CuAlO2(11-20) (R-3m)/SiO2(101) (P41212) interface / r²SCAN+rVV10 / minimum interfacial distance: 1.67 angstrom
R-3m NaLuS2(10-11) on C2/c SrSiO3(11-1) / r²SCAN+rVV10 / interfacial work of separation: 0.71 J/m2 / minimum interfacial distance: 2.11 angstrom / interface dipole: 0.13 eV